At the r²SCAN level, MoTiN2 [Pmmn] shows a shear modulus of 216 GPa and a Young's modulus of 532 GPa.
At the r²SCAN level, rutile FeO2 shows a largest atomic moment of 2.93 μB, a magnetisation of 0.00 T and a lead of parallel spins over the best other order of -198 meV per magnetic atom.
According to spin-polarised G₀W₀@HSE06, MnMgGe2O6 [R3] (start: HSE06) has a margin from the conduction edge up to the lowest empty d level by G0W0 from HSE06 of 2.26 eV.
At the HSE06 level, CaGeTe2 [R-3m] shows a calculated band gap of 2.08 eV.
According to r2SCAN's bands fitted to HSE06's (with spin-orbit coupling), Hf4Te3Se5 [R3m] has a band gap of the bands used, in HSE06 with spin-orbit coupling, negative for an overlap of 0.04 eV.
At the r²SCAN level, PdK2 [I4/mmm] shows a magnetic moment of 0.00 μB per atom.
At the PBEsol level, SnPdTi [P-4m2] shows a shear modulus of 49 GPa and a Young's modulus of 130 GPa.
At the r²SCAN level, GaZn3Mo2(21-30) [P63/mmc] shows a work function of 4.27 eV.
At the r²SCAN level, AuAsTe [C2/c] (temperature: 600, carriers: holes, doping: 19) shows a calculated band gap with spin-orbit coupling of 0.38 eV.
At the r2SCAN+rVV10 level, BeCdSi2N4 [Pmn21] shows a volume of 10.0 Å³ per atom.
At the Boltzmann equation in r2SCAN+rVV10 level, Rb3AsTe3 [C2/c] (temperature: 300) shows a mean lattice thermal conductivity at 300 K by the Boltzmann equation in r2SCAN of 0.29 W/(m K), a lattice thermal conductivity in its worst direction at 300 K by the Boltzmann equation in r2SCAN of 0.25 W/(m K), a ratio of the best direction's lattice thermal conductivity to the worst's at 300 K by the Boltzmann equation in r2SCAN of 1.39, a mean width of the phonons, as a share of their frequency, in r2SCAN with dispersion forces at 300 K of 5.7 % and a share of the lattice thermal conductivity that is tunnelling between modes in r2SCAN with dispersion forces at 300 K of 45 %.
According to r²SCAN, InGeSbTe4 [Pnma] has a formation energy of -0.18 eV per atom.